DFT results

r2SCAN predicts that a substitutional Sn dopant in cubic diamond (carbon) (charge-neutral) has a shortest Sn–C distance around Sn (×4) of 1.88 angstrom and a longitudinal force constant Φ_L(Sn–C) for the 4 C atoms nearest to Sn of 32.7 eV/Å².